First-principles data

wurtzite CoO(0001) with 5.7 bridging OH per nm² (a model of native cobalt oxide), reaction MoCl5 → MoCl4* + Cl* at a full inhibitor layer of 3-hexyne (bound by hexyne + H* → C6H11*; 2.8 per nm²), less one molecule per cell,, 1.40 nm² cell, gas at 10 Pa; transition-state theory on HSE06-D3(BJ)//r²SCAN+rVV10 (remark: not checked against measurements; with estimated vibrations); base-10 logarithm of the per-site forward rate in s⁻¹ at 400 °C, assuming no reverse reaction: 4.1
amorphous MoO3 slab with a surface OH density of 4.1 per nm², modeling the native oxide on molybdenum, reaction Ru(EtCp)2 → C14H17Ru* + H* (by C-H scission; Ru(EtCp)2 = bis(ethylcyclopentadienyl)ruthenium) at a full inhibitor layer of 3-hexyne (bound by hexyne + H* → C6H11*; 2.7 per nm²), 1.46 nm² cell, gas at 10 Pa; transition-state theory on HSE06-D3(BJ)//r²SCAN+rVV10 (remark: not checked against measurements; a higher saddle may lie on the way; no saddle was found; one patch of a glass that a learned potential made; the products lie above the transition state; with estimated vibrations); base-10 logarithm of the per-site forward rate in s⁻¹ at 250 °C, assuming no reverse reaction: 1.8
pristine (100) surface of TiN, reaction [C4H7O2]* + MoO2Cl2 → Cl* + [C4H7O2]MoO2Cl* at a full inhibitor layer of butanoic acid (bound by nPrCOOH → C4H7O2* + ½ H2; 5.6 per nm²), less one molecule per cell,, 1.78 nm² cell, gas at 10 Pa; transition-state theory on optB88-vdW//r²SCAN+rVV10 (remark: not checked against measurements; from a constrained structure, not a true saddle; no saddle was found; the adsorbed precursor is ionized, so this holds only at about one per cell; with estimated vibrations); base-10 logarithm of the per-site forward rate in s⁻¹ at 400 °C, assuming no reverse reaction: 3.9
bare tantalum(110), reaction MoCl5 → MoCl4* + Cl* at a full inhibitor layer of aniline (bound by aniline → C6H6N* + ½ H2; 2.4 per nm²), 1.23 nm² cell, gas at 10 Pa; transition-state theory on optB88-vdW//r²SCAN+rVV10 (remark: not checked against measurements; the adsorbed precursor is ionized, so this holds only at about one per cell; with estimated vibrations); base-10 logarithm of the per-site forward rate in s⁻¹ at 400 °C, assuming no reverse reaction: 4.1
bare molybdenum(110), reaction [O]* + MoF6 → F* + [O]MoF5* at a full inhibitor layer of acetic acid (bound by AcOH → C2H3O* + O* + ½ H2; 3.9 per nm²), 1.54 nm² cell, gas at 10 Pa; transition-state theory on r²SCAN+rVV10 (remark: not checked against measurements; the adsorbed precursor is ionized, so this holds only at about one per cell; with estimated vibrations); base-10 logarithm of the per-site forward rate in s⁻¹ at 400 °C, assuming no reverse reaction: 4.1
bare copper(111), reaction Mo(PhEt)2 → Mo(PhEt)* + PhEt* (Mo(PhEt)2 = bis(ethylbenzene)molybdenum), 1.48 nm² cell, gas at 10 Pa; transition-state theory on optB88-vdW//r²SCAN+rVV10 (remark: r2SCAN+rVV10 missed its lab check on sticking probabilities; a structure isn't fully relaxed; crowded by its periodic images; the adsorbed molecule is an ion; the path was followed in a higher electronic state; the saddle covers only part of the step); base-10 logarithm of the per-site forward rate in s⁻¹ at 250 °C, assuming no reverse reaction: -1.8
disordered RuO2 on Ru(0001) with an OH density of 3.8 nm⁻² (ruthenium native-oxide model), reaction AlMe3 → AlMe2* + Me* (AlMe3 = trimethylaluminium), 1.57 nm² cell, gas at 10 Pa; transition-state theory on optB88-vdW//r²SCAN+rVV10 (remark: r2SCAN+rVV10 missed its lab check on sticking probabilities; a lower, reacted state exists; includes a change of the surface's moments; includes a rearrangement of the surface; its electronic state is in doubt; no saddle was found; one patch of a glass that a learned potential made); base-10 logarithm of the per-site forward rate in s⁻¹ at 250 °C, assuming no reverse reaction: 4.4